1. bulk Janus 3R-MoSeS, Mo-site vacancy (V(Mo)): r2SCAN+rVV10 with HSE06 band edges (remark: further charges may be stable) transition level above valence band (0/-1) 0.35 eV, transition level below conduction band (0/-1) 1.01 eV, transition level above valence band (-1/-2) 0.73 eV, transition level below conduction band (-1/-2) 0.64 eV, transition level above valence band (-2/-3) 1.15 eV, transition level below conduction band (-2/-3) 0.22 eV
2. orthorhombic MgGeN2 (space group Pna21), H in an interstitial position (H(i)): DD-RSH-CAM transition level above valence band (+1/-1) 3.93 eV, transition level below conduction band (+1/-1) 0.93 eV
3. Cd4OS3 (space group Pmn21), Cd-site vacancy (V(Cd)), site 4b at 0.23 0.68 0.0: r2SCAN with HSE06 band edges transition level above valence band (0/-2) 1.13 eV, transition level below conduction band (0/-2) 0.64 eV
4. BiScB2O6 (space group R-3), N dopant on an O site (N(O)): r2SCAN with HSE06 band edges transition level above valence band (+2/+1) 0.62 eV, transition level below conduction band (+2/+1) 4.51 eV, transition level above valence band (+1/0) 0.70 eV, transition level below conduction band (+1/0) 4.43 eV, transition level above valence band (0/-1) 1.58 eV, transition level below conduction band (0/-1) 3.55 eV
5. Zn4SeS3 (space group R3m), F dopant on a Se site (F(Se)): r2SCAN with HSE06 band edges (remark: further charges may be stable) transition level above valence band (+1/-1) 2.01 eV, transition level below conduction band (+1/-1) 0.71 eV
6. CoSbS3 (space group Pnma), interstitial Co: r2SCAN with HSE06 band edges (remark: further charges may be stable) transition level above valence band (+2/+1) 0.33 eV, transition level below conduction band (+2/+1) 0.73 eV
7. ilmenite-type TiZnO3 (space group R-3), Ti self-interstitial (Ti(i)): HSE06 transition level above valence band (+4/+3) 2.74 eV, transition level below conduction band (+4/+3) 2.14 eV, transition level above valence band (+3/+2) 3.21 eV, transition level below conduction band (+3/+2) 1.67 eV
8. HfSiO4 (space group I41/amd), Ti on Hf's site next to a vacancy of Hf: HSE06 (remark: the host may rearrange around Ti_Hf–v_Hf(+1)) transition level above valence band (+1/0) 0.94 eV, transition level below conduction band (+1/0) 6.30 eV
9. GaAuS2 (space group Cc), F dopant on a S site (F(S)), site 4a at 0.17 0.38 0.18: r2SCAN with HSE06 band edges (remark: further charges may be stable) transition level above valence band (+1/-1) 0.96 eV, transition level below conduction band (+1/-1) 1.19 eV, transition level above valence band (-1/-3) 1.98 eV, transition level below conduction band (-1/-3) 0.17 eV
10. Al2Ga2As2O9 (space group Pbam), F dopant on an O site (F(O)), site 2c at 0 0.5 0: HSE06 transition level above valence band (+1/-1) 3.88 eV, transition level below conduction band (+1/-1) 1.12 eV
11. La2O2Te (space group I4/mmm), Te antisite on the O site (Te(O)): r2SCAN with HSE06 band edges transition level above valence band (+1/0) 0.31 eV, transition level below conduction band (+1/0) 2.47 eV
12. MoAl2O6 (space group P42/mnm), Al self-interstitial (Al(i)): HSE06 transition level above valence band (+3/+2) 1.67 eV, transition level below conduction band (+3/+2) 0.53 eV
13. IrS2 (space group Pnma), Ir-site vacancy (V(Ir)), site 4c at 0.3 0.25 0.06: HSE06 (remark: further charges may be stable) transition level above valence band (-1/-2) 0.95 eV, transition level below conduction band (-1/-2) 0.18 eV
14. Ag2CdSiSe2S2 (space group C2), Ag vacancy: HSE06 transition level above valence band (0/-1) 0.15 eV, transition level below conduction band (0/-1) 1.57 eV
15. CuSi2P3 (space group Cc), Cu-site vacancy (V(Cu)): HSE06 transition level above valence band (0/-1) 0.05 eV, transition level below conduction band (0/-1) 0.93 eV
16. yavapaiite-type BaGeP2O8, C dopant on an O site (C(O)), site 8j at 0.02 0.25 0.32: HSE06 (remark: further charges may be stable) transition level above valence band (+4/+2) 1.34 eV, transition level below conduction band (+4/+2) 5.20 eV, transition level above valence band (+2/0) 2.97 eV, transition level below conduction band (+2/0) 3.57 eV, transition level above valence band (0/-1) 3.57 eV, transition level below conduction band (0/-1) 2.97 eV
17. β-Si3N4 (space group P63/m), Hf on Si's site next to Si on N's site: r²SCAN (remark: some electrons of Hf_Si–Si_N(-3) may be the host's own) transition level above valence band (-2/-3) 4.50 eV
18. Mg2OSe (space group Pmmn), Se self-interstitial (Se(i)): HSE06 (remark: further charges may be stable) transition level above valence band (+2/0) 0.26 eV, transition level below conduction band (+2/0) 3.31 eV, transition level above valence band (0/-2) 2.73 eV, transition level below conduction band (0/-2) 0.84 eV
19. Ba4NaSb3O12 (space group Im-3m), Ba-site vacancy (V(Ba)): HSE06 (remark: further charges may be stable) transition level above valence band (+2/0) 0.54 eV, transition level below conduction band (+2/0) 3.04 eV, transition level above valence band (0/-1) 0.60 eV, transition level below conduction band (0/-1) 2.98 eV, transition level above valence band (-1/-2) 0.63 eV, transition level below conduction band (-1/-2) 2.95 eV
20. h-BN, Mg dopant on a B site paired with a Mg dopant on a B site (Mg(B)–Mg(B)): r²SCAN (remark: the host may rearrange around Mg_B–Mg_B(+1); Mg_B–Mg_B can rearrange into a lower defect) transition level above valence band (+1/0) 0.61 eV
21. Ir3Ta2MgSb3 (space group Cc), Se dopant on a Sb site (Se(Sb)), site 4a at 0.27 0.42 0.75: r2SCAN with HSE06 band edges transition level above valence band (+1/0) 1.22 eV, transition level below conduction band (+1/0) 0.30 eV
22. Pt4ZrHf2Sb4 (space group I-42m), Sn dopant on a Sb site (Sn(Sb)), site 4e at 0 0 0.27: r2SCAN with HSE06 band edges transition level above valence band (0/-1) 0.02 eV, transition level below conduction band (0/-1) 1.45 eV
23. ZrHfO4 (space group Cmmm), Ge dopant on a Zr site (Ge(Zr)): DD-RSH-CAM transition level above valence band (+2/+1) 0.95 eV, transition level below conduction band (+2/+1) 5.49 eV, transition level above valence band (+1/0) 1.63 eV, transition level below conduction band (+1/0) 4.82 eV, transition level above valence band (0/-2) 4.63 eV, transition level below conduction band (0/-2) 1.82 eV
24. Rb2SrThS4 (space group P2/m), La on Sr's site: DD-RSH-CAM (remark: further charges may be stable) transition level above valence band (+1/0) 3.72 eV, transition level below conduction band (+1/0) 0.32 eV